Calculated properties

## Au1 C2 Ga1 Ti4 [No. 187]
DFT (PBEsol) results
wavenumber of the lowest-lying optical phonon at the Brillouin zone centre (negative if imaginary): 56.52 cm^-1
300 K lattice-scattering resistivity in the basal plane: 34.63 μΩ-cm
phonon-limited resistivity along the c axis at 300 K: 80.23 μΩ-cm
electron-phonon interaction constant lambda: 0.701
electron mean free path at 300 K: 4.226 nm

## ordered Ba0.25Sr0.5Ca0.25Se [No. 65], ε_biax = +1.5% in the (010) plane, all other strains zero
DFT (PBEsol) results
wavenumber of the lowest-lying optical phonon at the Brillouin zone centre (negative if imaginary): 62.46 cm^-1
orientationally averaged electronic relative permittivity εr,∞: 5.509
zero-frequency electronic refractive index (directional average): 2.347

## Cs2 F6 Na1 Rh1 [No. 225]
DFT (r2SCAN) results
wavenumber of the lowest-lying optical phonon at the Brillouin zone centre (negative if imaginary): 77.35 cm^-1
orientationally averaged electronic relative permittivity εr,∞: 2.484
zero-frequency electronic refractive index (directional average): 1.576
extraordinary minus ordinary refractive index: 0.000

## La6Al2O [Fm-3m], +0.75% uniaxial strain along [110]
MACE-MPA-0 (machine-learned potential) results
wavenumber of the lowest-lying optical phonon at the Brillouin zone centre (negative if imaginary): 15.62 cm^-1

## As5 Ga1 In6 Sb2 [No. 160]
PET-OMat-S (machine-learned potential) results
wavenumber of the lowest-lying optical phonon at the Brillouin zone centre (negative if imaginary): 21.21 cm^-1

## Hf1 P2 V3 [No. 107]
DFT (PBEsol) results
wavenumber of the lowest-lying optical phonon at the Brillouin zone centre (negative if imaginary): 127.5 cm^-1

## La1 Li3 Sb2 [No. 164], fixed Li3LaBi2 cell
LC-ωPBE results
wavenumber of the lowest-lying optical phonon at the Brillouin zone centre (negative if imaginary): 88.55 cm^-1

## YScO4 [Cm], at 3 GPa
DFT (PBEsol) results
wavenumber of the lowest-lying optical phonon at the Brillouin zone centre (negative if imaginary): 166.3 cm^-1

## 2H-NbS2, (0001) biaxial strain, ε = -1.2%
HSE06+D3(BJ) results
wavenumber of the lowest-lying optical phonon at the Brillouin zone centre (negative if imaginary): 45.11 cm^-1

## Al1 In1 N7 Sc5 [No. 160]
DFT (r2SCAN) results
wavenumber of the lowest-lying optical phonon at the Brillouin zone centre (negative if imaginary): 84.77 cm^-1
average lattice thermal conductivity at 300 K: 10.76 W/(m·K)
phonon thermal conductivity κph in the plane normal to c at 300 K: 11.86 W/(m·K)
c-axis phonon thermal conductivity κph at T = 300 K: 8.561 W/(m·K)
lattice thermal conductivity (κxx + κyy + κzz)/3 at 300 K with one isotope per element: 10.76 W/(m·K)

## PbBiVO5 [P-1], at 2.5 GPa
DFT (PBEsol) results
wavenumber of the lowest-lying optical phonon at the Brillouin zone centre (negative if imaginary): 44.69 cm^-1
orientationally averaged electronic relative permittivity εr,∞: 5.687
zero-frequency electronic refractive index (directional average): 2.385

## C3 I1 N1 [No. 11], at 1.5 gigapascals
r2SCAN+D3(BJ) results
wavenumber of the lowest-lying optical phonon at the Brillouin zone centre (negative if imaginary): 44.84 cm^-1

## Ca1 N1 O2 Sb1 [No. 46]
DFT (r2SCAN) results
wavenumber of the lowest-lying optical phonon at the Brillouin zone centre (negative if imaginary): -164.4 cm^-1

## BaRuIn3 [Pm-3m]
SOGGA results
wavenumber of the lowest-lying optical phonon at the Brillouin zone centre (negative if imaginary): 59.77 cm^-1

## Pd2 W1 [No. 71], ε_biax = +3% in the (001) plane, all other strains zero
EAM (force field) results
wavenumber of the lowest-lying optical phonon at the Brillouin zone centre (negative if imaginary): 68.26 cm^-1

## Cr1 N1 [No. 186]
DFT (r2SCAN) results
wavenumber of the lowest-lying optical phonon at the Brillouin zone centre (negative if imaginary): -120.8 cm^-1

## SrCaNCl [P63mc]
r2SCAN+D4 results
wavenumber of the lowest-lying optical phonon at the Brillouin zone centre (negative if imaginary): 52.01 cm^-1
orientationally averaged electronic relative permittivity εr,∞: 4.302
zero-frequency electronic refractive index (directional average): 2.074
extraordinary minus ordinary refractive index: -0.092

## kesterite Cu2ZnSnSe4 [I-4], +4.5% shear strain between [110] and [001]
vdW-DF2 results
wavenumber of the lowest-lying optical phonon at the Brillouin zone centre (negative if imaginary): 51.79 cm^-1

## chalcopyrite CuBSe2, uniaxial strain ε = -1.5% along [110]
DFT (PBEsol) results
wavenumber of the lowest-lying optical phonon at the Brillouin zone centre (negative if imaginary): 75.31 cm^-1
orientationally averaged electronic relative permittivity εr,∞: 9.983
zero-frequency electronic refractive index (directional average): 3.160

## Al3 Ga2 Sc1 [No. 115]
hybrid DFT (HSE06) results
wavenumber of the lowest-lying optical phonon at the Brillouin zone centre (negative if imaginary): 76.27 cm^-1

## ordered GaP0.25As0.5Sb0.25 [No. 82], uniaxial strain ε = -3% along [110]
DFT (r2SCAN) results
wavenumber of the lowest-lying optical phonon at the Brillouin zone centre (negative if imaginary): 77.53 cm^-1

## As3 B4 Ga1 Sb2 [No. 160]
PET-OMat-S (machine-learned potential) results
wavenumber of the lowest-lying optical phonon at the Brillouin zone centre (negative if imaginary): 29.69 cm^-1

## Co1 Ru1 Si3 V1 [No. 160], (0001) biaxial strain, ε = -2%
DFT (r2SCAN) results
wavenumber of the lowest-lying optical phonon at the Brillouin zone centre (negative if imaginary): 168.2 cm^-1

## NbCoGe [P63mc]
DFT (PBEsol) results
wavenumber of the lowest-lying optical phonon at the Brillouin zone centre (negative if imaginary): 138.5 cm^-1

## TiAu2 [I4/mmm]
MACE-MPA-0 (machine-learned potential) results
wavenumber of the lowest-lying optical phonon at the Brillouin zone centre (negative if imaginary): 113.9 cm^-1

## ordered CdS0.25Se0.25Te0.5 [No. 111], shear strain of +2.25% between the [001] and [100] directions
DFT (r2SCAN) results
wavenumber of the lowest-lying optical phonon at the Brillouin zone centre (negative if imaginary): 39.41 cm^-1

## Al1 Cs1 Se3 [No. 9], (001) biaxial strain, ε = -0.8%
B3LYP results
wavenumber of the lowest-lying optical phonon at the Brillouin zone centre (negative if imaginary): 20.92 cm^-1

## C1 Si1 Ti2 [No. 26]
DFT (PBEsol) results
wavenumber of the lowest-lying optical phonon at the Brillouin zone centre (negative if imaginary): 208.1 cm^-1

## Ba4N2FI [R-3m], on the lattice of Ba4N2FBr
DFT (PBEsol) results
wavenumber of the lowest-lying optical phonon at the Brillouin zone centre (negative if imaginary): 28.51 cm^-1

## Br1 H1 Se1 Tl2 [No. 11], (001) biaxial strain, ε = -1.2%
DFT (PBEsol) results
wavenumber of the lowest-lying optical phonon at the Brillouin zone centre (negative if imaginary): 23.97 cm^-1
orientationally averaged electronic relative permittivity εr,∞: 7.997
zero-frequency electronic refractive index (directional average): 2.828

## Nb2As [I4/mmm]
DFT (r2SCAN) results
wavenumber of the lowest-lying optical phonon at the Brillouin zone centre (negative if imaginary): 87.94 cm^-1

## Co1 Ni1 Pt2 [No. 123]
DFT (r2SCAN) results
wavenumber of the lowest-lying optical phonon at the Brillouin zone centre (negative if imaginary): 104.2 cm^-1